Computed values

[r2SCAN+rVV10] C7H24NNaO5S2 in P-1: hull distance = 58 meV per atom, cohesion energy = 3.94 eV atom⁻¹, crystal density = 1.34 g/cm³
[r²SCAN] Ag2GeO4 in Fddd: EFG Vzz (Ag) = 6.45 ×10²¹ V/m², Ag-site field-gradient asymmetry parameter = 0.27, EFG Vzz (Ge) = -3.02 ×10²¹ V/m², Ge-site field-gradient asymmetry parameter = 0.94, Ge quadrupolar coupling constant CQ (absolute value) = 14.3 MHz, Ge NQR frequency ν_NQR (highest line) = 2.21 MHz
[r²SCAN] CaLa2MgRu in P4/mmm: reflectance trough wavelength = 390 nm, reflectivity at the dip = 39 %
[r²SCAN] Ag2Zn7Ga2 in C2/m: EFG Vzz (Ag) = 1.98 ×10²¹ V/m², Ag-site field-gradient asymmetry parameter = 0.18, EFG Vzz (Ga) = 3.83 ×10²¹ V/m², Ga-site field-gradient asymmetry parameter = 0.24, Ga quadrupolar coupling constant CQ (absolute value) = 15.8 MHz, Ga NQR frequency ν_NQR (highest line) = 7.99 MHz
[r2SCAN+U] La2CuTi3O10 in I-4m2: Néel temperature = 13 K, magnetic ordering temperature in the mean-field approximation = 31 K, ΘCW = -31 K, bandwidth of the spin-wave dispersion = 16 meV, fastest spin-wave speed = 6.7 km/s
[r²SCAN] Sc3Hf2Zn3 in Immm: calculated Eg (with SOC) = 0.00 eV
[r²SCAN] Cs4SrCd3F12 in Im-3m: hull distance = 11 meV per atom, cohesion energy = 3.88 eV atom⁻¹, crystal density = 5.23 g/cm³
[r2SCAN+rVV10] Rb2PtP2 in Cmcm: average Rb Bader charge = 0.77 e, average Pt Bader charge = -0.45 e, average P Bader charge = -0.54 e